According to DFT (PBEsol), tetragonal platinum(II) sulfide (-2% equibiaxial strain in (001)) has a relative change in the (001) interplanar spacing of 1.760 %.

At the DFT (PBEsol) level, Ga2AlNAs2 (I-4m2, no. 119) (-1% equibiaxial strain in (001)) shows a relative change in the (001) interplanar spacing of 0.998 %.